First-principles data

PBEsol run on B20 GaPd finished: polycrystalline longitudinal sound velocity = 4.880 km/s, S-wave velocity of the polycrystalline material = 2.483 km/s, θ_D from elastic constants = 339.6 K
MACE-MPA-0 (machine-learned potential) run on K2YO6I (Fm-3m) finished: polycrystalline longitudinal sound velocity = 6.710 km/s, S-wave velocity of the polycrystalline material = 3.892 km/s, θ_D from elastic constants = 526.1 K
SevenNet-l3i5 (machine-learned potential) run on CdCuSi (F-43m) finished: polycrystalline longitudinal sound velocity = 3.918 km/s, S-wave velocity of the polycrystalline material = 1.667 km/s, θ_D from elastic constants = 213.2 K
SevenNet-l3i5 (machine-learned potential) run on Na2RbAs (Fm-3m) finished: polycrystalline longitudinal sound velocity = 3.174 km/s, S-wave velocity of the polycrystalline material = 1.481 km/s, θ_D from elastic constants = 164.5 K